First-principles data

With r2SCAN, we obtain for a free-standing [110] nanowire (d = 0.63 nm) of NiSi₂ in #225 (modeled as a periodic Ni₃Si₆ cell of 9 atoms) a N(E_F) of 0.321 states/(eV atom).
Calculations on the SiI₃OC(CH₃)(CHC(CH₃)(O)) surface species on (011)-oriented, Si-terminated IrSi (axes chosen so that b < a < c) with rev-vdW-DF2 (remark: a lower, chelated state may have been missed) yield a ΔZPE of adsorption of -0.01 eV, a sum of net atomic Bader charges over the adsorbate of -1.22 e, a ΔΦ (after minus before adsorption) at one adsorbate per 1.57 nm² of -0.42 eV and a maximum harmonic vibrational wavenumber of the adsorbate of 3084 cm⁻¹.
Calculations on gaseous SiClI2 (name: chlorodiiodosilyl radical) with ωB97X-D3(BJ) yield a Hirshfeld atomic charge of Si of 0.19 e, a Hirshfeld atomic charge of Cl of -0.10 e, a Hirshfeld charge on each I atom of -0.04 e, a Hirshfeld ρ_s(Si) of 0.59, a Hirshfeld ρ_s(Cl) of 0.10 and a Hirshfeld spin on each I of 0.16.
With RPBE, we obtain for S at the Σ5 (001) twist grain boundary in fcc Cu (1.56 solute atoms per nm²) (remark: the same calculation in r2SCAN missed its lab check) a strongest-binding-site segregation energy, relative to the most stable site in bulk Cu (negative if bound) of -0.58 eV.
With PBE0-D3(BJ)//ωB97X-D3(BJ), we obtain for the gas-phase dissociative ionization e⁻ + TaCl4(acac) → TaCl3(acac)⁺ + Cl + 2 e⁻ (acac: acetylacetonato) (remark: not checked against measurements) a reaction threshold energy from thermochemistry at 0 K of 9.92 eV.
With HSE06-D3(BJ)//r2SCAN+rVV10, we obtain for the ligand transfer O* + BF3 → O-BF2* + F*, which hands F to a top Zn atom (originally bonded to 3 O) on clean wurtzite ZnO(101̄0) surface (surface unit cell of 1.34 nm²) (remark: not checked against measurements) an E_ads of the reactant prior to reaction (more negative = stronger binding) of -1.85 eV and an energy change from the separated reactants to the product of -1.37 eV.
With CCSD(T)//PBE0-D3(BJ), we obtain for the gas-phase reaction HfMe(OMe)3 → HfMe(OMe)2 + OMe (remark: not checked against measurements) a reaction enthalpy for bond cleavage at 298 K of 524.8 kJ mol⁻¹.
With r2SCAN-D4//ωB97X-D3(BJ), we obtain for the gas-phase ion-pair formation e⁻ + SnHEt3 → SnHEt2⁻ + C2H5⁺ + e⁻ (remark: not checked against measurements) a reaction threshold energy from thermochemistry at 0 K of 9.11 eV.